[r2SCAN] amorphous Ga-Zn-O with Ga:Zn = 2:1, Ga atom (neighbours O at 1.84, 1.85 and 1.97 Å; H at 1.56 Å; nearest metal Zn at 3.06 Å; 1.56 Å from the defect) at interstitial H (charge -1; as H on metal; nearest metals Ga at 1.6 Å, Ga at 2.0 Å, Ga at 2.5 Å, Ga at 3.1 Å and Zn at 3.4 Å) (remark: not checked against measurements; a learned potential made the glass; usually not the lowest form at this charge; without the cell's charged background, about 0.2 eV higher per unit of positive charge; with the core hole its sign may differ): initial-state ΔBE(Ga 1s) vs. the Ga mean in the defect-free film = 0.43 eV, change in the atom's initial-state Ga 1s binding energy on introducing the defect = -0.19 eV
[r2SCAN] amorphous In-Ga-Zn-O (In:Ga:Zn = 4:2:3), Ga atom (bonded to 4 O; 3.29 Å from the defect) at an O vacancy with one H 2.2 Å away (charge -1; as H on metal; the missing O was bonded to 2 In and 2 Ga; the metals nearest to the vacant site are In at 1.5 Å, Zn at 1.7 Å, In at 2.3 Å, Ga at 2.8 Å and Ga at 3.7 Å) (remark: not checked against measurements; a learned potential made the glass; metals trap two of the electrons, and in HSE06 such forms are almost never as stable as charge +1; without the cell's charged background, about 0.2 eV higher per unit of positive charge; with the core hole its sign may differ): initial-state ΔBE(Ga 1s) vs. the Ga mean in the defect-free film = -0.27 eV, change in the atom's initial-state Ga 1s binding energy on introducing the defect = -0.06 eV
[r2SCAN] amorphous Ga2O3, Ga atom (bonded to 4 O; to 5 O without the defect; 2.23 Å from the defect) at an O vacancy (charge +2; the missing O was bonded to 3 Ga; nearest metals Ga at 2.1 Å, Ga at 2.1 Å, Ga at 2.2 Å, Ga at 3.1 Å and Ga at 3.1 Å) (remark: not checked against measurements; a learned potential made the glass; without the cell's charged background, about 0.2 eV higher per unit of positive charge; with the core hole its sign may differ): initial-state ΔBE(Ga 1s) vs. the Ga mean in the defect-free film = 0.24 eV, change in the atom's initial-state Ga 1s binding energy on introducing the defect = 0.72 eV
[r2SCAN] amorphous Ga-Zn-O with Ga:Zn = 1:5, Ga atom (neighbours O at 1.84, 1.86, 1.88 and 1.88 Å; nearest metal Zn at 2.95 Å), no defects, quench #4 (remark: not checked against measurements; a learned potential made the glass): initial-state ΔBE(Ga 1s) vs. the Ga mean in the defect-free film = 0.19 eV